DFT results

| Crystal | Space group | Case | Functional | Remark | Result |
|---|---|---|---|---|---|
| Pd3In7 | No. 229 | - | r2SCAN+rVV10 | - | W_ad on Al(111) (r²SCAN+rVV10) 1.60 J/m^2 |
| a-HfO2/OsTi interface | - | - | r²SCAN | a learned potential made the glass; this method failed a lab check: effective work function on HfO₂ | eWF 3.68 eV |
| TiN(100)/LaPd3(100) | - | - | r2SCAN+rVV10 | - | W_sep 2.67 J/m^2; closest atomic contact across the interface 2.18 angstrom; Φ(film) − Φ(substrate) -2.09 eV |
| P63mc ZnO(11-20) on F-43m AlP(110) | - | - | r2SCAN+rVV10 with HSE06 band edges | - | valence band lineup (film measured from the substrate) -1.44 eV; conduction band lineup (film measured from the substrate) -1.19 eV |
| In(101)/ScF3(110) interface | - | - | r2SCAN+rVV10 with HSE06 band edges | this method failed a lab check: a barrier's change between two metals on one substrate | n-type Schottky barrier 0.697 eV; p-type Schottky barrier 8.10 eV |
| LaCd(111)/AlN(11-20) | - | - | r2SCAN+rVV10 | - | closest atomic contact across the interface 2.21 angstrom; interface dipole (ID) -1.42 eV |
| ScGe2(021)/CaIn2P2(10-10) interface | - | - | r2SCAN+rVV10 with HSE06 band edges | this method failed a lab check: a barrier's change between two metals on one substrate | n-type Schottky barrier 1.44 eV; p-type Schottky barrier -0.294 eV |
| LiPd(10-11)/cubic ZnS(110) | - | - | r2SCAN+rVV10 | this method failed a lab check: work of separation | W_sep 1.30 J/m^2 |
| Co3Ni(021) surface | No. 51 | - | r²SCAN | - | work function 4.77 eV |
| PtS2(0001)/cubic HfO2(111) | - | - | r2SCAN+rVV10 | - | W_sep 0.657 J/m^2; closest atomic contact across the interface 2.95 angstrom; interface dipole (ID) -0.600 eV |
| Ba3SnO(100)/V(100) | - | - | r2SCAN+rVV10 | - | W_sep 1.68 J/m^2; closest atomic contact across the interface 2.73 angstrom; Φ(film) − Φ(substrate) -0.820 eV |
| Ca4Tl3Sn | P4/mmm | partner: GaN(10-10) | PBEsol with HSE06's edges | - | PBEsol n-SBH for a contact to GaN(10−10) with HSE06 band-edge positions 1.30 eV; Schottky barrier E_F − E_V at the junction with GaN(10−10) (PBEsol + HSE06 band edges) 1.90 eV |
| hexagonal CdSe(0001)A/SnSb2Te4(0001) | - | - | r2SCAN+rVV10 | - | W_sep 0.355 J/m^2; closest atomic contact across the interface 3.19 angstrom; interface dipole (ID) 0.477 eV |
| BaLa on amorphous HfO2 | - | - | r²SCAN | a learned potential made the glass | vacuum work function of the separated metal slab 2.36 eV |
| MgS/MgTe0.25S0.75 heterojunction, strained to GaAs (001) | - | - | HSE06 + spin-orbit coupling | - | conduction band lineup (second layer measured from the first layer) -0.0288 eV; calculated bandgap of the first layer 4.53 eV; calculated bandgap of the second layer 2.95 eV |
| YNiAl | P-62m | (21-30) surface, no spin | r²SCAN | - | surface energy per unit area 1.53 J/m^2 |